Calculated properties

According to r2SCAN meta-GGA, H interstitial near the amorphous SiO2/amorphous InGaZnO4 interface (1.9 Å into the amorphous InGaZnO4 from interface 2, bonded to 1 O at charge +1, bonded to 1 O at charge -1) (remark: one site in one model; one charge is only metastable; the glass itself may hold the carrier; the H stays a proton, with its electrons on the stack's own atoms; the same calculation in HSE06 missed its lab check) has a transition level above valence band of amorphous InGaZnO4 (+1/-1) of 2.33 eV.
According to transition-state theory on optB88-vdW//r2SCAN+rVV10, the reaction SiH3(NiPr2) → SiH2(NiPr2)* + H* (SiH3(NiPr2) = (diisopropylamino)silane) at a full inhibitor layer of aniline (bound by aniline → C6H6N* + ½ H2; 5.4 per nm²), less one molecule per cell, on bare Cu(111) (1.48 nm² cell, gas at 10 Pa) (remark: not checked against measurements; assumes that the H is carried off; from a constrained structure, not a true saddle; with estimated vibrations) has a log10 of the net rate per site in s⁻¹, ignoring competing reactions (150 °C) of -23.1, a log10 of the net rate per site in s⁻¹, ignoring competing reactions (250 °C) of -18.9 and a log10 of the net rate per site in s⁻¹, ignoring competing reactions (350 °C) of -16.1.
According to ωB97M-V//ωB97X-D3(BJ), the gas-phase dissociation SnCl4(NH3) → SnCl3(NH3) + Cl (remark: not checked against measurements) has a bond dissociation energy at 0 K of 3.42 eV.
According to harmonic transition-state theory on optB88-vdW//rev-vdW-DF2, the NiSi(010) surface step SiH3Cl(ad) → SiH3(ad) + Cl(ad) (Ni/Si-terminated, cell edges b < a < c) (remark: the same calculation in rev-vdW-DF2 missed its lab check on barriers) has a log10 of the forward rate constant in s⁻¹ (200 °C) of 9.7, a log10 of the forward rate constant in s⁻¹ (300 °C) of 10.2, a log10 of the forward rate constant in s⁻¹ (400 °C) of 10.5 and a log10 of the reaction probability per collision from the gas (300 °C) of -0.1.
According to rev-vdW-DF2//r2SCAN+rVV10, the reaction SiMe3(NHSiMe3) → Si2C5H16N* + CH3* (SiMe3(NHSiMe3) = hexamethyldisilazane) on pristine Ru(0001) (1.01 nm² cell) (remark: r2SCAN+rVV10 missed its lab check on barriers) has an activation barrier (from the adsorbed state) of 0.57 eV and a transition-state energy (relative to the separated reactants) of -0.18 eV.
At the PBE0-D3(BJ)//ωB97X-D3(BJ) level, the gas-phase dissociative ionization e⁻ + Mg(OEt)2 → Mg(OEt)⁺ + OEt + 2 e⁻ (remark: not checked against measurements; a structure keeps a stray imaginary mode) shows a thermochemical threshold energy at 0 K of 11.07 eV.
According to r2SCAN ΔSCF, S on Si's site in zinc-blende SiGe in F-43m (an ordered alloy, charge +2, atom: Ge with 3 Si at 2.41 Å and 1 S at 2.51 Å, 2.5 Å from the defect) (remark: such values missed their lab check; one k-point can split like atoms by about 0.3 eV; less sure, as charge may have moved towards the hole) has a core-level Ge 2p binding-energy shift (relative to the perfect crystal) of 1.15 eV and a final-state (screening) part of the Ge 2p shift (relative to the perfect crystal) of -0.08 eV.
According to a mean-field microkinetic model on r2SCAN+rVV10//rev-vdW-DF2 (worse than guessing on published processes), thermal ALD of CoSi on Co/Si-terminated CoSi(100) from Co(acac)2, then SiCl4, then H2 (doses: 10 Pa for 2 s then 100 Pa for 10 s then 100 Pa for 10 s, with 5 s purges, acac: acetylacetonate) (remark: this model missed its lab check; growth from the precursor alone may be false; the model has no sink for the precursor's carbon, so any that stays limits growth; some by-products' volatility is assumed; the precursor may be bound too weakly, as this method favours another spin; the slab's lower magnetic state isn't used; no growth of CoSi, with solid SiO2 favoured; that may be false, as this functional puts deposition too far uphill) has a net Co growth per cycle (100 °C) of 0.00 atoms/nm² and a net Si growth per cycle (100 °C) of 0.00 atoms/nm².
At the binary-encounter-Bethe (BEB) theory on Hartree-Fock orbitals with an ωB97M-V threshold level, gaseous MoMeCl5 (name: pentachloro(methyl)molybdenum) (remark: not checked against measurements; Hartree-Fock's electronic state may differ from DFT's) shows an electron-impact ionization rate coefficient (Maxwellian electrons, kT = 2 eV) of 3.4e-16 m³/s, an electron-impact ionization rate coefficient (Maxwellian electrons, kT = 3 eV) of 3.4e-15 m³/s, an electron-impact ionization rate coefficient (Maxwellian electrons, kT = 5 eV) of 2.5e-14 m³/s and an electron-impact ionization rate coefficient (Maxwellian electrons, kT = 10 eV) of 1.4e-13 m³/s.
At the rev-vdW-DF2 level, Ru(CH3C(O)CC(CH3)O)(acac) adsorbed on Al-terminated RuAl(100) (acac: acetylacetonate) shows a longest Ru-C bond length within the adsorbate of 2.35 Å and a Ru-O bond length within the adsorbate of 2.37 Å.
According to r2SCAN on r2SCAN+rVV10 geometries, an O atom (bonded to C) of intact adsorbed CoCp(CO)2 on amorphous Al2O3 surface with OH at an areal density of 7.2 nm⁻² (coverage 0.90 per nm²) (remark: one small patch, and a learned potential made the glass; the surface is metastable, as it has a lower form) has a Bader charge of O (ground state) of -1.14 e, a Bader charge of O (with the core hole, counting its charge) of -0.67 e and an adsorbate's gain of Bader electrons with the core hole (which overstates the charge transfer) of 0.07.
According to ωB97X-D3(BJ), the product complex of the gas-phase ligand exchange Ga(CH3)3 + TiCl4 → Ga(CH3)2Cl + Ti(CH3)Cl3 (singlet) has an entropy at 298 K and 1 bar relative to the separated reactants of -153.9 J/(mol K), a Ga-Cl distance (additional bond between the two reactants) of 2.38 Å, a Ga-Cl Mayer bond order (additional bond between the two reactants) of 0.47 and a total Hirshfeld charge on the first reactant's atoms of 0.13 e.
At the r2SCAN meta-GGA level, Ru_Al at the (111) SISF in scandium trialuminide in No. 221 (with a shift of 1/3[-1-12]) (remark: not checked against measurements; the reference site may not be converged) shows a segregation energy (on the site nearest the fault plane, negative if bound) of -0.335 eV and a change in the fault energy per 1% of sites (estimated for a dilute random solution) of -13.8 mJ/m².
According to transition-state theory on r2SCAN+rVV10, the reaction [C5H9O2]* + Hf(NMe2)4 → NMe2* + [C5H9O2]Hf(NMe2)3 (Hf(NMe2)4 = tetrakis(dimethylamido)hafnium) at a full inhibitor layer of pivalic acid (bound by tBuCOOH + OH* → C5H9O2* + H2O; 2.8 per nm²), less one molecule per cell, on a-SiO2 slab with 4.1 surface OH per nm² (1.45 nm² cell, gas at 10 Pa) (remark: not checked against measurements; an unconfirmed saddle; one patch of a glass that a learned potential made; the separated products may be too high; the slab has a lower form; with estimated vibrations) has a log10 of the net rate per site in s⁻¹, ignoring competing reactions (150 °C) of -9.1, a log10 of the net rate per site in s⁻¹, ignoring competing reactions (250 °C) of -8.4 and a log10 of the net rate per site in s⁻¹, ignoring competing reactions (350 °C) of -7.9.
According to DD-RSH-CAM, the point defect Mg_Ge in diamond-cubic germanium in No. 227 (remark: a further charge may be stable; this method missed its lab check) has a highest stable charge of 0.00 e.
According to r2SCAN+rVV10//rev-vdW-DF2, BH3 on Ir(111) with 13.6 preadsorbed F atoms per nm² (1.03 nm² cell) (remark: the same calculation in rev-vdW-DF2 missed its lab check on clean surfaces) has an adsorption energy (negative if bound) of -0.21 eV.
At the HSE06 hybrid DFT level, B2 nickel monoaluminide (r2SCAN structure) shows a product ρλ of resistivity and mean free path (constant mean free path) of 7.26 ×10⁻¹⁶ Ω m².
According to r2SCAN meta-GGA, a Ge dangling bond (backed by two Ge and one O) near the interface of SiO2 on Ge(001) (0.6 Å into the Ge from interface 1, total charge 0, reaction: Ge-H → bare Ge + H in a nearby bond) (remark: one path at one site in one model; only H's modes are counted; not checked against measurements) has a zero-point correction to the forward barrier (with hydrogen) of -0.067 eV, a zero-point correction to the forward barrier (with deuterium) of -0.047 eV, a zero-point correction to the reverse barrier (with hydrogen) of -0.043 eV, a zero-point correction to the reverse barrier (with deuterium) of -0.031 eV, a zero-point correction to the reaction energy (with hydrogen) of -0.023 eV and a zero-point correction to the reaction energy (with deuterium) of -0.016 eV.
According to r2SCAN molecular dynamics, the recoil ejection of Si from the surface of Si(111), with one CH3 on each top Si atom (kick along the outward normal to the Si atom, which has 4 Si-Si bonds to the surface and lies 3.09 Å below the highest atom, 1.15 nm² cell at 0 K, one trajectory after a recoil of 16.5 eV) has a rise of the Si (at 49.76 fs) of 3.54 Å, a rise of the Si (at 64.76 fs) of 4.04 Å, a rise of the Si (at 87.26 fs) of 4.50 Å, a rise of the Si (at 211.76 fs) of 5.02 Å and a rise of the Si (at 247.76 fs) of 5.51 Å.
At the r2SCAN-D4//ωB97X-D3(BJ) level, the splitting of a free GaF2 molecule into neutral GaF and F fragments (remark: not checked against measurements) shows a bond dissociation energy at 0 K of 3.09 eV.
At the r2SCAN+rVV10 level, an N atom (in C2H6N; bonded to 2 C, and to 2 Ga of the surface) of the adsorbed product of the step SiMe3(NMe2) → SiMe3* + NMe2* on pristine β-Ga2O3(010) (coverage 0.73 per nm²) (remark: the surface is metastable, as it has a lower form; the product may have lower forms) shows a bond length N-C of 1.49 Å, a shortest bond length N-Ga (to the surface) of 2.01 Å, a longest bond length N-Ga (to the surface) of 2.03 Å and a height above the adsorbate-free surface's top heavy atom of 1.3 Å.
According to r2SCAN+rVV10, wurtzite GaN co-doped with Ca (8.33% of cation sites) and Si (8.33% of cation sites) ((0001) film at +2% biaxial strain, one quasi-random Ga40Ca4Si4N48 cell) has a density of 5.437 g/cm³, an effective polar phonon frequency (perpendicular to c) of 499 cm-1 and an effective polar phonon frequency (along c) of 502 cm-1.
At the rev-vdW-DF2 level, PF(ads) on PtSi(011) (b < a < c setting) with outermost Si layer (remark: this method missed its lab check) shows a formation energy (against HF(g), PH3(g) and H2(g)) of -0.72 eV.
At the HSE06 on r2SCAN geometries level, Zn-site Hg at an IDB* on the (10-10) plane in zinc oxide in No. 186 (charge 0) (remark: not checked against measurements) shows a segregation energy (on the site nearest the fault plane, negative if bound) of -0.067 eV.